Calculated properties

HfSiO4 [I-4m2], Al substituting for Si, under +1% of biaxial strain in the (001) plane (on the ordered crystal's own axes), 1 in 4 by AM05 → net spin moment of the cell 0.998 μB, largest spin moment on one atom 0.138 μB
SnGe2N4 [Imma], C substituting for N (next to 3 Ge and 1 Sn), 1 in 16 by DFT-PBE → net spin moment of the cell 1 μB, largest spin moment on one atom 0.164 μB
copper chromium disulfide [R3m, #160], substitutional Co on the Cr site (Co_Cr), under +3% of biaxial strain in the (0001) plane, 14.3% Co by DFT (LDA) (remark: doubtful: the moment doesn't fit the electron count, so bands are partly filled on this k-mesh) → net spin moment of the cell 17.8 μB, largest spin moment on one atom 2.758 μB
Li₂NbBiO₆ [R3, #146], substitutional Hf on the Nb site (Hf_Nb), 1 in 4 by WC → net spin moment of the cell 0.988 μB, largest spin moment on one atom 0.115 μB
YAl₃O₆ [R3, #146], substitutional Ge on the Al site (Ge_Al) (site 1 of 3), 16.7% Ge by mBJ → net spin moment of the cell 1 μB, largest spin moment on one atom 0.455 μB
ordered W₀.₅Mo₀.₅S₂ [R3m, #160], neutral S-on-W antisite defect (S_W), 24-atom cell by DFT-PBE (remark: doubtful) → net spin moment of the cell 0.331 μB, largest spin moment on one atom 0.068 μB
ordered In₀.₅Al₀.₅Sb [P3m1, #156], substitutional Se on the Sb site (Se_Sb) (site 5 of 6), 1 in 18 by DFT-PBEsol (remark: doubtful) → net spin moment of the cell 0.345 μB, largest spin moment on one atom 0.018 μB
germanium, neutral vacancy (V_Ge), 32-atom cell by r²SCAN+rVV10 (remark: doubtful: the moment doesn't fit the electron count, so bands are partly filled on this k-mesh) → net spin moment of the cell 0.667 μB, largest spin moment on one atom 0.041 μB
fergusonite yttrium tantalate [C2/c, #15], substitutional Ca on the Y site (Ca_Y), 1 in 4 by DFT (LDA) (remark: doubtful) → net spin moment of the cell 0.333 μB, largest spin moment on one atom 0.035 μB
ordered In₀.₅Al₀.₅N [P3m1, #156], neutral N self-interstitial (Nᵢ), 36-atom cell by DFT (LDA) → net spin moment of the cell 1 μB, largest spin moment on one atom 0.625 μB
CdMnTi2O6 [Pc], neutral Ti vacancy (site 2 of 2), 40-atom cell by DFT-PBEsol (remark: not the ground state) → net spin moment of the cell 16 μB, largest spin moment on one atom 3.110 μB
ordered Ga₀.₆Al₀.₄As [Cm, #8], substitutional Fe on the Ga site (Fe_Ga) (site 1 of 3), 1 in 9 by DFT-PBEsol → net spin moment of the cell 3 μB, largest spin moment on one atom 2.520 μB